Computed values

crystal; symmetry; case; method; remark; ²⁹Si A-tensor principal component of least magnitude [MHz]; ²⁹Si A-tensor principal component of second-largest magnitude [MHz]; ²⁹Si A-tensor eigenvalue of greatest magnitude [MHz]
diamond cubic silicon; Fd-3m, No. 227; B_Si-Crᵢ pair, charge +1, spin 2, about Cs symmetry, nucleus: Si with 4 Si at 2.35 to 2.46 Å and 1 Cr at 2.47 Å, 2.47 Å from the atom with the most spin, mean of 2 alike; HSE06 hybrid DFT; the isotropic part lacks core polarization; 5.64; 10.4; 11.1